Simulation summary

* ordered W0.25Mo0.75 [C2/m]: EAM (force field) G_VRH 131.8 GPa, VRH Young's modulus 344.2 GPa, isotropic Poisson ratio (VRH) 0.305, polycrystalline P-wave velocity 6.152 km s⁻¹, transverse acoustic velocity v_T in polycrystalline form 3.257 km s⁻¹, elastic Debye temperature θ_D 432.4 K
* MgCdZn2Si2O8 [C2/m]: MACE-MPA-0 (machine-learned potential) G_VRH 64.72 GPa, VRH Young's modulus 171.7 GPa, highest Gamma-point phonon wavenumber of the calculated cell 779.5 cm^-1, ΔE_mix vs. Imma MgZnSiO4 and Imma CdZnSiO4 13.09 meV atom⁻¹, isotropic Poisson ratio (VRH) 0.327, polycrystalline P-wave velocity 7.047 km s⁻¹
* orthorhombic perovskite BaPbO3: DFT (r2SCAN) G_VRH 41.68 GPa, VRH Young's modulus 111.8 GPa, isotropic Poisson ratio (VRH) 0.341, polycrystalline P-wave velocity 4.582 km s⁻¹, transverse acoustic velocity v_T in polycrystalline form 2.251 km s⁻¹, elastic Debye temperature θ_D 299.6 K; vs measured: BaPbO3 (phase not stated): Debye temperature = 166 K (oxygen-deficient, n-type)
* Cd2Hg2SeTe3 [P3m1]: DFT (PBEsol) (remark: doubtful) G_VRH 12.10 GPa, VRH Young's modulus 33.14 GPa, elastic stiffness coefficient c11 58.34 GPa, elastic stiffness coefficient c12 38.78 GPa, elastic stiffness coefficient c13 28.77 GPa, elastic stiffness coefficient c33 72.64 GPa